DFT results

r2SCAN with HSE06 band edges predicts that the interface between MoAl5 and AlAs (001) (remark: this method failed its lab check) has an electron barrier of 0.97 eV and a hole barrier of 1.03 eV.